Computed values

Within PET-OMat-S (machine-learned potential), V7Ru (space group No. 139) is found to have a K0 of 196 GPa.
Mg4Au2In (space group No. 166) was studied in GGA-PBEsol, where its N(E) within ~0.2 eV of EF equals 0.356 states/eV per atom.
V_Li^0 (site 2 of 3) in Li3VOF5 (space group No. 1) (30 atoms/cell) was studied in MS-B86bl, where its total spin magnetic moment of the cell equals 2 μ_B and its largest on-site spin moment equals 0.756 μ_B.
Within WC, the (100) surface plane of ScSeS (space group No. 4) (t_film = 3.7 Å) (remark: doubtful: it includes the strain energy of another functional's geometry) is found to have a γ_surf of 0.58 J/m2.
Within r2SCAN meta-GGA, Pd_Al^0 in ordered PdIn0.75Al0.25 (space group No. 146) (32 atoms per supercell, pure elements as reference) (remark: doubtful) is found to have an E_form of 1.48 eV.
Within WC, the (11-20) surface plane of AlB3N4 (space group No. 160) (t_film = 6.7 Å) is found to have an E_vac − E_CBM of 3.51 eV.
Within r2SCAN meta-GGA, In_Ga^0 in ordered In0.5Ga0.5As (space group No. 115) (32 atoms per supercell, pure elements as reference) is found to have an E_form of 0.13 eV.
Cd substituting for Al in Nb2AlC MAX phase (space group P63/mmc) (1 in 8) was studied in HSE03+SOC, where its N(E) within ~0.4 eV of EF equals 0.333 states/eV per atom.
Within GGA-PBEsol, Cr2CoB2 (space group P4/mbm) is found to have a formation energy per atom of -0.45 eV/atom.
Within DFT-LDA, the (110) surface plane of Ca3Zn2Si4 (space group No. 12) (t_film = 7.7 Å) (remark: doubtful: it includes the strain energy of another functional's geometry) is found to have a γ_surf of 1.23 J/m2.
Within DFT-LDA, S_Se^0 in Pt2S2SeTe (space group No. 10) (24 atoms per supercell, pure elements as reference) (remark: doubtful: it includes the strain energy of another functional's geometry) is found to have an E_form of -0.16 eV.
Ag6Cu (space group No. 148) was studied in GGA-PBEsol, where its formation energy per atom equals 0.05 eV/atom.
Zr2Ti2CrN5 (space group No. 139) was studied in MACE-MPA-0 (machine-learned potential), where its shear modulus (VRH average) equals 118.0 GPa, its Hill-averaged Young's modulus equals 305.9 GPa, its C11 equals 418.0 GPa, its C12 equals 208.7 GPa, its C13 equals 138.0 GPa and its C33 equals 451.5 GPa.
Within vdW-DF-cx, the (110) surface plane of TiPd4 (space group No. 87) (t_film = 4.4 Å) is found to have a N(E) within ~0.2 eV of EF of 1.056 states/eV per atom.
ordered Hg0.25Zn0.75Te (space group No. 25) was studied in HSE06 hybrid DFT, where its calculated energy band gap equals 1.43 eV.
Within WC, the (110) surface plane of ordered Cs0.8K0.2Au (space group No. 123) (t_film = 8.8 Å) is found to have a γ_surf of 0.27 J/m2.
Within GGA-PBEsol, RhCoZnAl (space group No. 216) is found to have a N(E) within ~0.4 eV of EF of 0.636 states/eV per atom.
Within GGA-PBEsol, the (11-20) surface plane of MgCd2HgTe4 (space group No. 160) (t_film = 6.9 Å) is found to have an E_vac − E_CBM of 3.78 eV.
AuTlBr4 (space group No. 12) was studied in SG4 (remark: doubtful), where its ⟨ε∞⟩ equals 6.058 and its long-wavelength refractive index n∞ averaged over polarisation directions equals 2.461.
Sc3CuZnCd2Si2 (space group No. 38) was studied in r2SCAN meta-GGA, where its average volume per atom equals 17.8 Å³ per atom.
MgY2Ag (space group Fm-3m) was studied in r2SCAN meta-GGA, where its unit-cell parameter a equals 7.433 Å.
Within GGA-PBEsol, V_Te^0 (4-fold site) in BaMo6Te8 (space group No. 148) (30 atoms per supercell, pure elements as reference) is found to have an E_form of 2.94 eV.
The (110) surface plane of ThNiPb (space group No. 216) (t_film = 13.9 Å) was studied in TM (remark: doubtful: it includes the strain energy of another functional's geometry), where its γ_surf equals 1.56 J/m2.
Within r2SCAN+D3(BJ), a 2D form of Sn3S5Se (space group No. 157) (N = 2 layers) is found to have a cleaving energy of 0.30 J/m2.